Computed values

C6H12S2 (P-1, #2), at 1.5 GPa
functional: HSE06+D3
unit-cell edge length a: 4.349 Å
b-axis length: 8.963 Å
cell parameter along the c axis: 10.05 Å
theoretical density: 1.367 g/cm^3
mean nearest-neighbour (NN) spacing: 1.169 Å
shortest S–neighbor distance in the first coordination shell: 1.634 Å

Li4Zn3 (R-3m), started as R-3m
functional: PBEsol
formation energy from the elements: -0.14 eV per atom

CH2ClI (Pna2_1, #33), +1% biaxial strain in the (001) plane
functional: PBE0
computed band gap: 5.42 eV

Zn4CdSe3Te2 (Cm, #8)
functional: r2SCAN
bulk modulus K: 55 GPa